DFT results

* hexagonal GaMgZn (P63/mmc): AM05 volume 17.2 Å³ per atom
* monoclinic Al2AsIn2PSb2 (Cm), -1.5% uniaxial strain along [100]: HSE06 hybrid DFT (remark: without LO-TO splitting) highest zone-center phonon frequency 363 cm⁻¹
* TaVSi2P2 (P4mm): r2SCAN meta-GGA volume 14.2 Å³ per atom
* cubic Ir4LaY (F-43m): vdW-DF-cx (remark: doubtful: it includes the strain energy of another functional's geometry) formation energy -0.75 eV per atom